Simulation summary

* KMgBr3 (space group Pm-3m): G0W0 from r2SCAN calculated Eg,dir − Eg (G0W0, no excitonic effects) 0.47 eV
* cubic Na1 O3 Os1 (space group Pm-3m, no. 221): r2SCAN average volume per atom 11.3 Å³ per atom
* tetragonal Pt2 Sc1 Ta2 W3 (space group P4/mmm, no. 123): PBE heat of formation -0.43 eV atom⁻¹
* LiLuW2O8 (space group I-4): r2SCAN heat of formation -2.70 eV atom⁻¹